Calculated properties

Formula, Case, Theory, Remark, Equilibrium charge state for EF = E_VBM of a-InGaZnO4 [e], "q(EF = E_CBM), a-InGaZnO4 [e]"
single oxygen vacancy co-decorated with H and F near the amorphous Al2O3/amorphous InGaZnO4 heterointerface, "depth in a-InGaZnO4 = 2.4 Å, relative to interface 1", TASK, one site in one model; shallow levels aren't counted, 2, 0.00
an O vacancy with added 2 F near the interface of amorphous SiO2 on amorphous InGaZnO4, 5.6 Å into the amorphous SiO2 from interface 1, HISS, one site in one model; shallow levels aren't counted; the defect moves or rebonds away from this site, 2, 0.00